formula	space group	functional	remark	formation energy [eV/atom]	expt.
In2S3	R-3m	SCAN	doubtful: it includes the strain energy of another functional's geometry	-0.70	In2S3 (I41/amd): formation enthalpy -356 kJ/mol
Ti4Mg3	P6/mmm	DFT-HSE06	-	0.37	-
CeAg2In	Fm-3m	PBEsol+D3	-	-0.28	-
La6MoS12	R-3	DFT-r2SCAN	-	-2.02	-
ordered HgSe0.6Te0.4	C2/m	GAM	doubtful: it includes the strain energy of another functional's geometry	0.23	-
Al2SeSBr2	P-1	DFT (LDA)	doubtful: it relaxed to a cell whose proportions differ from the given one's by over 8%	-1.24	-
Y3Zn2CdIn6	C2/m	DFT (LDA)	doubtful: it includes the strain energy of another functional's geometry	-0.45	-
Sr6Te2S3Se	C2	MS0	doubtful: it includes the strain energy of another functional's geometry	-2.14	-